Computed values

C_S in free-standing monolayer 2H-WS₂; dielectric-dependent range-separated hybrid r²SCAN; most stable charge state for EF at midgap: 0.00 e; most positive thermodynamically stable charge: 0.00 e; lowest stable charge state: -1 e
2H-MoTe₂ (monolayer, free-standing), defect: V_Mo; r²SCAN+rVV10; most stable charge state for EF at midgap: 0.00 e
a vacancy of Se in free-standing monolayer PdSe2 (pentagonal); rev-vdW-DF2; most stable charge state for EF at midgap: 0.00 e
Te-for-S substitution in a freestanding 1T-phase SnS₂ monolayer; HSE06 (remark: a further charge may be stable); most stable charge state for EF at midgap: 0.00 e; most positive thermodynamically stable charge: 2 e; lowest stable charge state: 0.00 e
Ta on W's site beside O on Se's site in free-standing monolayer 2H-WSe2; r²SCAN+rVV10; most stable charge state for EF at midgap: -1 e
Ni on N's site in free-standing monolayer h-BN; HSE06; most stable charge state for EF at midgap: 0.00 e; most positive thermodynamically stable charge: 1 e; lowest stable charge state: -1 e
OH substituting for Se in freestanding monolayer 2H-MoSe₂; r²SCAN+rVV10; most stable charge state for EF at midgap: 1 e
tellurium atom replacing sulfur in a free-standing GaS monolayer; dielectric-dependent range-separated hybrid r²SCAN; most stable charge state for EF at midgap: 0.00 e; sole stable charge state: 0.00 e
chlorine substituting for selenium in a free-standing black-phosphorus-like puckered SnSe monolayer; r²SCAN+rVV10; most stable charge state for EF at midgap: 1 e
H-for-S substitution in a freestanding 1T-phase ZrS₂ monolayer; rev-vdW-DF2; most stable charge state for EF at midgap: 1 e
Zr_Mo + H adatom pair in a suspended 2H-MoS₂ monolayer; HSE06; most stable charge state for EF at midgap: -1 e; most positive thermodynamically stable charge: 0.00 e; lowest stable charge state: -1 e
germanium atom replacing tin in a free-standing SnO monolayer; rev-vdW-DF2; most stable charge state for EF at midgap: 0.00 e